First-principles data

rhombohedral perovskite lanthanum aluminum oxide, point defect Zr_La | r2SCAN with HSE06 band edges (remark: a charge may not be stable; this method missed its lab check) | lowest value of q among the stable charge states -1 e
MgZn3Se4 in P-43m, As on Se's site, an ordered alloy | HSE06 (remark: a further charge may be stable; not checked against measurements) | lowest value of q among the stable charge states -1 e